First-principles data

HSE06 run on Ba3Sn2 (P43212, No. 96) finished: calculated least direct gap = 0.92 eV, calculated band gap with spin-orbit coupling = 0.70 eV, density = 5.37 g/cm³, energy above competing phases = -2 meV/atom
r2SCAN, against HSE06's band edges run on alpha-Zn2V2O7 (C2/c), Si on V's site finished: defect's donor level, below the conduction-band bottom = 3.47 eV